formula	case	theory	remark	E_seg (vs. most stable site in bulk CoSi2, negative = bound) [eV]
interstitial C at the Σ17 (1 -5 5)/(-7 -1 1) asymmetric grain boundary (61.9°) in fluorite CoSi2	site ranked 14 of 107 from the most stable by a learned potential, 0.99 solute atoms per nm²	RPBE	not checked against measurements	-0.07